Simulation summary

potassium–ruthenium neutral-atom pair in isolation, lowest electronic state found, head-on collision, by centre-of-mass energy by scalar-relativistic PBE0 (remark: not checked against measurements) => turning-point distance for a collision energy of 1000 eV 0.571 Å, turning-point distance for a collision energy of 3000 eV 0.3904 Å
an isolated pair of neutral Ca and Cu atoms, lowest electronic state found, head-on collision, by centre-of-mass energy by scalar-relativistic CCSD(T) (remark: not checked against measurements) => turning-point distance for a collision energy of 1000 eV 0.512 Å, turning-point distance for a collision energy of 3000 eV 0.3437 Å
chlorine–iridium neutral-atom pair in isolation, lowest electronic state found, head-on collision, by centre-of-mass energy by scalar-relativistic PBE0 (remark: not checked against measurements; lacks spin-orbit coupling, which matters here) => turning-point distance for a collision energy of 1 eV 1.668 Å, turning-point distance for a collision energy of 3 eV 1.608 Å, turning-point distance for a collision energy of 10 eV 1.475 Å, turning-point distance for a collision energy of 30 eV 1.293 Å, turning-point distance for a collision energy of 100 eV 1.054 Å
bromine–technetium neutral-atom pair in isolation, lowest electronic state found, head-on collision, by centre-of-mass energy by scalar-relativistic CCSD(T) (remark: not checked against measurements) => turning-point distance for a collision energy of 1 eV 1.847 Å, turning-point distance for a collision energy of 3 eV 1.770 Å, turning-point distance for a collision energy of 10 eV 1.613 Å, turning-point distance for a collision energy of 30 eV 1.397 Å, turning-point distance for a collision energy of 100 eV 1.133 Å, turning-point distance for a collision energy of 300 eV 0.888 Å
isolated neutral Te–Te diatomic system, lowest electronic state found, head-on collision, by centre-of-mass energy by scalar-relativistic PBE0 (remark: not checked against measurements) => turning-point distance for a collision energy of 1 eV 2.051 Å, turning-point distance for a collision energy of 3 eV 1.974 Å, turning-point distance for a collision energy of 10 eV 1.810 Å, turning-point distance for a collision energy of 30 eV 1.581 Å, turning-point distance for a collision energy of 100 eV 1.277 Å, turning-point distance for a collision energy of 300 eV 1.012 Å
hydrogen–tin neutral-atom pair in isolation, lowest electronic state found, head-on collision, by centre-of-mass energy by scalar-relativistic LDA (remark: not checked against measurements) => turning-point distance for a collision energy of 1000 eV 0.2015 Å, turning-point distance for a collision energy of 3000 eV 0.1079 Å
boron–cadmium neutral-atom pair in isolation, lowest electronic state found, head-on collision, by centre-of-mass energy by scalar-relativistic MP2 (remark: not checked against measurements) => turning-point distance for a collision energy of 1000 eV 0.3917 Å, turning-point distance for a collision energy of 3000 eV 0.2491 Å
gallium–cadmium neutral-atom pair in isolation, lowest electronic state found, head-on collision, by centre-of-mass energy by scalar-relativistic r²SCAN (remark: not checked against measurements) => turning-point distance for a collision energy of 1000 eV 0.630 Å, turning-point distance for a collision energy of 3000 eV 0.4551 Å
an isolated pair of neutral Co and Tl atoms, lowest electronic state found, head-on collision, by centre-of-mass energy by scalar-relativistic LDA (remark: not checked against measurements; lacks spin-orbit coupling, which matters here) => turning-point distance for a collision energy of 1 eV 1.862 Å, turning-point distance for a collision energy of 3 eV 1.773 Å, turning-point distance for a collision energy of 10 eV 1.606 Å, turning-point distance for a collision energy of 30 eV 1.390 Å, turning-point distance for a collision energy of 100 eV 1.131 Å
iron–rhodium neutral-atom pair in isolation, lowest electronic state found, head-on collision, by centre-of-mass energy by scalar-relativistic LDA (remark: not checked against measurements) => turning-point distance for a collision energy of 1000 eV 0.600 Å, turning-point distance for a collision energy of 3000 eV 0.4232 Å
hydrogen–germanium neutral-atom pair in isolation, lowest electronic state found, head-on collision, by centre-of-mass energy by scalar-relativistic Hartree-Fock (remark: not checked against measurements) => turning-point distance for a collision energy of 1000 eV 0.1648 Å, turning-point distance for a collision energy of 3000 eV 0.0843 Å
sodium–xenon neutral-atom pair in isolation, lowest electronic state found, head-on collision, by centre-of-mass energy by scalar-relativistic LDA (remark: not checked against measurements; the basis may hold a barely bound electron too tightly) => turning-point distance for a collision energy of 3000 eV 0.3492 Å